Si(100)-(2×1):H with one H bonded to each Si of every dimer, band of the Si-H stretch of SiH bonded to Ru and three Si (one mode per cell) at the reacting site after the step Si-H* + RuCp2 → Si-Ru(C5H5)* + CpH, 1.2 nm² cell | GGA-PBEsol (remark: not checked against measurements; the product may have lower forms) | infrared intensity (per cell, field normal to the surface): 9.6 km/mol
α-cristobalite SiO₂(101) with a single-silanol density of 4.9 nm⁻², band of the C-O stretch of CO bonded to Mo (the lower in wavenumber of 2 such; 4 modes per cell) at the reacting site after the step Mo(CO)6 → Mo(CO)5* + CO, 1.6 nm² cell | r2SCAN+rVV10 (remark: not checked against measurements; the product may have lower forms) | infrared intensity (per cell, field normal to the surface): 830 km/mol
β-Si₃N₄(0001) surface terminated with 6.0 NH₂ and 6.0 NH per nm², band of the scissor of NH2 bonded to Si (7 modes per cell) at the reacting site before the step N-H* + MoF6 → N-MoF5* + HF, 1.5 nm² cell | rev-vdW-DF2 (remark: not checked against measurements) | infrared intensity (per cell, field normal to the surface): 200 km/mol
Ru(0001) with no preadsorbed species, band of the up-and-down vibration of H bonded to three Ru (one mode per cell) at the reacting site before the step Br* + H* → HBr (earlier: HBr dissociates at a bond to H), 1.0 nm² cell | GGA-PBEsol (remark: not checked against measurements) | infrared intensity (per cell, field normal to the surface): 0.2 km/mol
hydroxylated α-Al2O3(0001), with 15.3 bridging OH per nm², band of the O-H stretch of weakly hydrogen-bonded OH bonded to two Al (3 modes per cell) at the reacting site after the step O-H* + HfCl4 → O-HfCl3* + HCl, 1.4 nm² cell | GGA-PBEsol (remark: not checked against measurements; the product may have lower forms) | infrared intensity (per cell, field normal to the surface): 310 km/mol
hydroxylated monoclinic HfO2(-111), with 2.3 terminal OH and 2.3 bridging OH per nm², band of the Hf-Cl stretch of Cl bonded to Hf (one mode per cell) at the reacting site after the step O-H* + O-HfCl3* → (O)2HfCl2* + HCl (earlier: HfCl4 binds at O-H and loses Cl as HCl), 1.3 nm² cell | GGA-PBEsol (remark: not checked against measurements; the product may have lower forms) | infrared intensity (per cell, field normal to the surface): 12 km/mol
otherwise H-covered Ge(110), band of the rock of AsH2 bonded to Ge (mixed with the wag of AsH2 bonded to Ge; one mode per cell) at the reacting site after the step AsH3(g) → AsH2* + H* (at two bonded surface atoms (bare Ge and bare Ge)), 1.4 nm² cell | GGA-PBEsol (remark: not checked against measurements; the product may have lower forms) | infrared intensity (per cell, field normal to the surface): 0.0 km/mol
NH₂/H-terminated AlN(101̄0) (one NH₂ on each surface Al, one H on each surface N), band of the symmetric Si-C stretch of CH3 bonded to Si (mixed with the wag of NH2 bonded to Al; one mode per cell) at the reacting site after the step N-H* + SiMe3(NMe2) → N-SiMe3* + HNMe2, 0.9 nm² cell | rev-vdW-DF2 (remark: not checked against measurements; the product may have lower forms; less sure, as it couples to atoms that were held) | infrared intensity (per cell, field normal to the surface): 1.2 km/mol